At the DFT (PBEsol) level, BaMgS<sub>2</sub>O<sub>8</sub> [R-3] (+2.4% biaxial strain parallel to (10-10)) shows a lowest Γ-point phonon frequency excluding acoustic modes (imaginary reported as negative) of 74.88 1/cm, an ε<sub>∞</sub> (isotropic average) of 2.759 and a directionally averaged long-wavelength refractive index of 1.661.
At the BEEF-vdW level, Lu<sub>3</sub>Ni<sub>2</sub>Au [P4/mmm] shows a lowest Γ-point phonon frequency excluding acoustic modes (imaginary reported as negative) of 48.09 1/cm.
According to PET-MAD-S 1.6 (machine-learned potential), V<sub>2</sub>Pt<sub>3</sub>Ir<sub>3</sub> [P-6m2] has a lowest Γ-point phonon frequency excluding acoustic modes (imaginary reported as negative) of 81.80 1/cm.
According to DFT (r2SCAN), Ta<sub>6</sub>NiPt<sub>3</sub> [Amm2] (-0.75% biaxial strain parallel to (100)) has a lowest Γ-point phonon frequency excluding acoustic modes (imaginary reported as negative) of 23.54 1/cm.
According to DFT (PBEsol), B<sub>3</sub>N<sub>2</sub>As [C222] has a lowest Γ-point phonon frequency excluding acoustic modes (imaginary reported as negative) of 243.5 1/cm, an average κ<sub>L</sub> at room temperature of 33.09 W/(m K) and an average lattice thermal conductivity of the isotopically pure crystal at room temperature of 33.54 W/(m K).
According to DFT (PBEsol), HfMnAu4 [P4/mmm] has a lowest Γ-point phonon frequency excluding acoustic modes (imaginary reported as negative) of 58.47 1/cm.
At the DFT (PBEsol) level, As<sub>2</sub>GeO<sub>5</sub> [Cmc2<sub>1</sub>] shows a lowest Γ-point phonon frequency excluding acoustic modes (imaginary reported as negative) of 34.26 1/cm, an ε<sub>∞</sub> (isotropic average) of 4.044 and a directionally averaged long-wavelength refractive index of 2.011.
At the DFT (r2SCAN) level, Sc<sub>3</sub>AlN<sub>4</sub> [Cmmm] shows a lowest Γ-point phonon frequency excluding acoustic modes (imaginary reported as negative) of 180.4 1/cm, an average κ<sub>L</sub> at room temperature of 13.61 W/(m K) and an average lattice thermal conductivity of the isotopically pure crystal at room temperature of 13.61 W/(m K).
At the DFT (PBEsol) level, rock-salt InTe (-3% strain along the [111] axis, no transverse cell relaxation) shows a lowest Γ-point phonon frequency excluding acoustic modes (imaginary reported as negative) of 97.80 1/cm.
According to DFT (r2SCAN), Ru<sub>3</sub>Al<sub>2</sub>Si [P4/mmm] has a lowest Γ-point phonon frequency excluding acoustic modes (imaginary reported as negative) of 106.6 1/cm.
According to hybrid DFT (HSE06), HfCoZn [Cmcm] (+0.75% uniaxial strain along [100]) has a lowest Γ-point phonon frequency excluding acoustic modes (imaginary reported as negative) of 116.0 1/cm.
At the DFT (r2SCAN) level, SrSWO6 [P3] shows a lowest Γ-point phonon frequency excluding acoustic modes (imaginary reported as negative) of 77.11 1/cm.
At the PET-MAD-S 1.6 (machine-learned potential) level, RbNaCd2P2 [P4mm] shows a lowest Γ-point phonon frequency excluding acoustic modes (imaginary reported as negative) of 71.18 1/cm.
According to DFT (r2SCAN), LiRuF<sub>6</sub> [P312] (+3% biaxial (11-20) strain at constant perpendicular cell length) has a lowest Γ-point phonon frequency excluding acoustic modes (imaginary reported as negative) of 113.2 1/cm.
According to hybrid DFT (HSE06), HfIn<sub>2</sub>Ga [I-4m2] (same cell size and shape as HfIn<sub>2</sub>Al) has a lowest Γ-point phonon frequency excluding acoustic modes (imaginary reported as negative) of 58.66 1/cm.
At the hybrid DFT (HSE06) level, Zr<sub>2</sub>AlC MAX phase shows a lowest Γ-point phonon frequency excluding acoustic modes (imaginary reported as negative) of 70.85 1/cm.
At the DFT (PBEsol) level, GaSb (shear strain of +1.2% between the [001] and [110] directions) shows a lowest Γ-point phonon frequency excluding acoustic modes (imaginary reported as negative) of 218.2 1/cm, an average κ<sub>L</sub> at room temperature of 32.11 W/(m K) and an average lattice thermal conductivity of the isotopically pure crystal at room temperature of 32.95 W/(m K). In the lab, unstrained GaSb (zincblende, F-43m) shows a thermal conductivity of 0.33 W/(cm K).
According to MACE-MPA-0 (machine-learned potential), K<sub>2</sub>CoF<sub>2</sub>Br<sub>2</sub> [C2/m] has a lowest Γ-point phonon frequency excluding acoustic modes (imaginary reported as negative) of -41.08 1/cm.
According to PET-OMAD-S (machine-learned potential), MgZnSe<sub>2</sub> [I-42d] has a lowest Γ-point phonon frequency excluding acoustic modes (imaginary reported as negative) of 67.33 1/cm.
According to DFT (PBEsol), Co<sub>4</sub>Al<sub>3</sub>Si [P4/mmm] has a lowest Γ-point phonon frequency excluding acoustic modes (imaginary reported as negative) of 127.0 1/cm.
According to hybrid DFT (HSE06), CdSiN<sub>2</sub> [I-42d] (-2.4% biaxial strain parallel to (001)) has a lowest Γ-point phonon frequency excluding acoustic modes (imaginary reported as negative) of 134.4 1/cm.
At the DFT (PBEsol) level, Sc3CoAl3Ge2 [P-62m] (+1.5% biaxial strain in the (10-10) plane) shows a lowest Γ-point phonon frequency excluding acoustic modes (imaginary reported as negative) of 163.9 1/cm.
At the DFT (PBEsol) level, K<sub>2</sub>ZnO<sub>2</sub> [I4/mmm] shows a lowest Γ-point phonon frequency excluding acoustic modes (imaginary reported as negative) of 82.61 1/cm, an ε<sub>∞</sub> (isotropic average) of 2.938, a directionally averaged long-wavelength refractive index of 1.714 and a Δn (n<sub>e</sub> − n<sub>o</sub>) of 0.120.
According to DFT (PBEsol), NaYAs<sub>2</sub>O<sub>7</sub> [C2] (+2% [100] uniaxial strain) has a lowest Γ-point phonon frequency excluding acoustic modes (imaginary reported as negative) of -33.09 1/cm, an ε<sub>∞</sub> (isotropic average) of 3.118 and a directionally averaged long-wavelength refractive index of 1.766.
According to DFT (LDA), In<sub>2</sub>Pb [C2/m] has a lowest Γ-point phonon frequency excluding acoustic modes (imaginary reported as negative) of 36.61 1/cm.
According to DFT (r2SCAN), MgScTa [I4mm] has a lowest Γ-point phonon frequency excluding acoustic modes (imaginary reported as negative) of 145.2 1/cm, a phonon resistivity ρ<sub>ph</sub> perpendicular to c at room temperature of 46.78 μΩ-cm, a c-axis ρ<sub>e</sub>-ph at room temperature of 90.32 μΩ-cm, an electron-phonon coupling constant λ of 0.513 and an electronic mean free path at room temperature of 10.47 nm.
At the DFT (PBEsol) level, MgIrGa [I4mm] (remark: doubtful: differences from other cells or methods may come from unequal k-meshes, smearings or other settings) shows a lowest Γ-point phonon frequency excluding acoustic modes (imaginary reported as negative) of 167.7 1/cm.
According to r²SCAN+D4, SrCu<sub>2</sub>O<sub>2</sub> [I4<sub>1</sub>/amd] (+2% strain along the [001] axis, no transverse cell relaxation) has a lowest Γ-point phonon frequency excluding acoustic modes (imaginary reported as negative) of 57.99 1/cm, an ε<sub>∞</sub> (isotropic average) of 5.501, a directionally averaged long-wavelength refractive index of 2.345 and a Δn (n<sub>e</sub> − n<sub>o</sub>) of -0.085.
According to PET-MAD-S 1.6 (machine-learned potential), Ti<sub>3</sub>MgN<sub>2</sub> [P6<sub>3</sub>/mmc] has a lowest Γ-point phonon frequency excluding acoustic modes (imaginary reported as negative) of 50.08 1/cm.
At the PET-OMat-S+D3(BJ) (machine-learned potential) level, SrMg<sub>5</sub>Sb<sub>4</sub> [P-3m1] shows a lowest Γ-point phonon frequency excluding acoustic modes (imaginary reported as negative) of 47.43 1/cm, an average κ<sub>L</sub> at room temperature of 1.772 W/(m K), a basal-plane (⊥ c) lattice thermal conductivity at room temperature of 1.680 W/(m K), a κ<sub>L</sub> along the c axis at room temperature of 1.958 W/(m K) and an average lattice thermal conductivity of the isotopically pure crystal at room temperature of 1.786 W/(m K).
At the DFT (PBEsol) level, CdZnSn<sub>2</sub>As<sub>4</sub> [I-4] (under 6 GPa) shows a lowest Γ-point phonon frequency excluding acoustic modes (imaginary reported as negative) of 30.87 1/cm.
At the DFT (PBEsol) level, Sr2AuAs [R3m] shows a lowest Γ-point phonon frequency excluding acoustic modes (imaginary reported as negative) of 56.38 1/cm.